Computed values

## Cl6OSi2 (C2/c)
HSE06 results
calculated bandgap: 7.2 eV